Calculated properties

## one Au adatom on unsupported graphene with one missing C atom, under 6% biaxial tension
RPBE on r²SCAN+rVV10 geometries results
remark: not checked against measurements; leaving the opening costs more
Eb for penetration through the sheet, from the landing site: 0.85 eV

## bilayer of a-HfO2 on top of a-SiO2, Si atom (bonded to 4 O at 1.57 to 1.62 Å; 5.8 Å into the amorphous SiO2 from the interface) in a stack
HSE06 ΔSCF results
remark: atoms' shifts narrowly missed their lab check; one small model of the interface; the frozen core made Si's shifts 12% too large in test molecules
Si 2p chemical shift from the average binding energy in the bulk-like region of the amorphous SiO2: -0.19 eV